Mg<sub>4</sub>MnSTe<sub>4</sub> [I-4, tetragonal] / mBEEF (remark: doubtful: it includes the strain energy of another functional's geometry) / E<sub>form</sub>: -1.04 eV per atom
MgZn<sub>5</sub>S<sub>4</sub>Te<sub>2</sub> [R3, rhombohedral] / GGA-PBEsol / hole effective mass (harmonic mean over directions): 0.339 m0 / G<sub>VRH</sub>: 26.15 GPa / Young's modulus E in the Hill approximation: 68.93 GPa / single-crystal elastic constant C11: 101.1 GPa / single-crystal elastic constant C12: 47.98 GPa
CH<sub>3</sub>N<sub>3</sub>O<sub>2</sub>S [P-1, triclinic] / HSE06+D3(BJ) / theoretical band gap E<sub>g</sub>: 5.78 eV
Zn<sub>2</sub>Hg<sub>3</sub>Te<sub>5</sub> (zinc mercury telluride) [I-4m2, tetragonal] / PET-OMat-S+D3(BJ) (machine-learned potential) / compression modulus: 42 GPa